When AuCu₂Al₃ in P4/mmm is calculated with DFT-r2SCAN, the density of states within about 0.4 eV of the Fermi level is 0.252 states/eV per atom.
We ran DFT-HSE06 on Ca₂AgBiS₄ in P2/m and found that its calculated band gap is 2.12 eV.
We ran DFT-HSE06 on beryllium incorporated on the germanium sublattice in Hf₂Ge in I4/mcm (dopant: Be, 12.5%) and found that its density of states within about 0.4 eV of the Fermi level is 0.423 states/eV per atom.
When the neutral vanadium vacancy in Ti₂VCN₂ in I4mm (cell size N_atoms = 30) is calculated with DFT-HSE06, the density of states within about 0.4 eV of the Fermi level is 0.200 states/eV per atom.
When the Ti₃Mo₂Pt (110) surface in P4/mmm (4.4 Å thick) is calculated with DFT-r2SCAN, the calculated band gap is 0.00 eV.
When Ba3ZrCr2O9 in P-3m1 is calculated with BEEF-vdW, the density of states within about 0.4 eV of the Fermi level is 0.360 states/eV per atom, the spin polarisation near the Fermi level is 99.89 % and the largest spin moment on one atom is 1.955 μB.
We ran MACE-MPA-0 (machine-learned potential) on In substituting for Si (next to 1 Ge and 3 Si) in Si2GeSn in P2/m (1 in 16) and found that its substitution energy is 0.17 eV.
We ran DFT-HSE06 on Zn3Cd2S4Se in P1 and found that its formation energy is -0.84 eV/atom.
We ran DFT-r2SCAN on the neutral gold vacancy (next to 4 Au and 4 Sn) in Ca₃Au₉Sn₂ in C2/m (cell size N_atoms = 28) and found that its mean outward shift of the defect site's first shell of neighbours is -0.105 Å and its largest shift of a host atom is 0.187 Å.
When the ScZrZn₂ (110) surface in Fm3̄m (9.3 Å thick) is calculated with HSE12s+SOC, the calculated band gap is 0.00 eV.
When the stannous sulfide (001) surface in P4/nmm (11.5 Å thick) is calculated with DFT-PBEsol, the ionization energy is 4.37 eV. In the lab, SnS (Pnma) shows an ionisation energy of 4.71 eV (single crystal, 300 K, XPS).
We ran DFT-r2SCAN on a neutral Hf vacancy in HfNi6Sn in P4/mmm (32-atom cell) and found that its mean outward shift of the defect site's first shell of neighbours is -0.086 Å and its largest shift of a host atom is 0.094 Å.
When Y₃Mg₂Ga in C2/m is calculated with DFT-r2SCAN, the bulk modulus is 52 GPa.
We ran SevenNet-0 (machine-learned potential) on Mg₃Y₃PdCu₂ in P6̄2m and found that its shear modulus (Hill average) is 11.45 GPa, its Young's modulus (Hill average) is 32.30 GPa, its elastic constant C11 is 71.99 GPa, its elastic constant C12 is 49.40 GPa, its elastic constant C13 is 57.76 GPa and its elastic constant C33 is 68.03 GPa.
When a thin film exposing the (110) face of LaAgCu (film thickness ~8 Å, plane indexed on the ordered lattice, Lu replacing the outermost La atoms) is calculated with DFT-PBEsol, the mean distance to the nearest neighbour is 2.633 Å, the height between the outermost atoms is 6.095 Å and the distance from a replaced site to the nearest atom of the rest of the film is 2.725 Å.
When a neutral vanadium-on-tantalum antisite defect (site 1 of 2) in VTa₂NbC₄ in I4̄m2 (cell size N_atoms = 32) is calculated with HSEsol, the density of states within about 0.4 eV of the Fermi level is 0.320 states/eV per atom.
We ran DFT-PBEsol on tin incorporated on the zinc sublattice in stannite Cu₂ZnSiTe₄ (substitution level 1/4) (remark: doubtful) and found that its net spin moment of the cell is 0.211 μB and its largest spin moment on one atom is 0.030 μB.
We ran DFT-r2SCAN on the (001) surface of BaCuSn2 in Cmcm (4.6 Å film) and found that its mean distance to the nearest neighbour is 2.785 Å, its distance between the film's outermost nuclei is 2.722 Å and its shortest distance between two atoms is 2.554 Å.
When the Nb₂Ir₂In (100) surface in P4/mbm (11.5 Å thick) is calculated with MGGAC, the work function is 4.25 eV.
We ran DFT-HSE06 on the In₂F₃ (110) surface in C2/m (8.2 Å thick) and found that its ionization energy is 5.65 eV.
When the VPt₈ (110) surface in I4/mmm (17.6 Å thick) is calculated with DFT-r2SCAN, the mean distance to the nearest neighbour is 2.669 Å, the distance between the film's outermost nuclei is 15.59 Å and the shortest distance between two atoms is 2.589 Å.
When Mg₂Hg₂Zn₃CdS₈ in Pm is calculated with MACE-MPA-0 (machine-learned potential), the bulk modulus is 56 GPa.
When a thin film exposing the (100) face of Ag₅Al₃ (~9 Å slab cut parallel to {103} of the tetragonal parent structure, with Au occupying the outermost Ag sites) is calculated with DFT (LDA), the work function is 4.66 eV.
We ran DFT-PBEsol on CaTlInPbBr₆ in R3 and found that its formation energy is -1.27 eV/atom.
We ran WC on the rubidium calcium trichloride (100) surface in P4/mbm (3.7 Å thick) and found that its electron affinity is 1.46 eV.
We ran r²SCAN+SOC on hafnium incorporated on the scandium sublattice (14-fold site) in Sc₄RuInGa₂ in R3̄m (substitution level 1/16) and found that its density of states within about 0.4 eV of the Fermi level is 0.429 states/eV per atom.
When bromine incorporated on the sulfur sublattice (next to 1 Ag and 3 Ni) in Ni₆AgS₈ in R3̄ (substitution level 1/16) is calculated with DFT-HSE06, the density of states within about 0.4 eV of the Fermi level is 0.358 states/eV per atom.
We ran r²SCAN+D3(BJ)-ATM on the ordered Ba₀.₅Ca₀.₅Te₂ (100) surface in P4/nbm (13.8 Å thick) and found that its electron affinity is 3.60 eV.
When rhenium incorporated on the manganese sublattice in rubidium permanganate in Pnma (substitution level 1/4) is calculated with r²SCAN-L, the substitution energy is -1.61 eV.
When LaHCl2 in R3m is calculated with HSE06+D3(BJ), the calculated widest gap near the Fermi level is 5.647 eV and the calculated gap between filled and empty levels is 5.647 eV.
When a neutral interstitial oxygen atom in Hg₃SeTe₂ in P3m1 (36-atom cell, chemical potentials of the pure elements) is calculated with DFT-PBEsol, the formation energy is -0.04 eV.
We ran DFT-HSE06 on the (11-20) surface of KMg2Cd2As3 in R-3m (8.8 Å film) and found that its calculated smallest direct gap is 1.580 eV.